First-principles data

[r2SCAN meta-GGA] ordered WTaS₁.₅Te₀.₅Se₂ (space group #156) (remark: doubtful: it includes the strain energy of another functional's geometry): enthalpy of mixing ΔH_mix from the P3m1 end members W₂Ta₂S₃Se₅ and W₂Ta₂S₃Te₅ = 10.75 meV/atom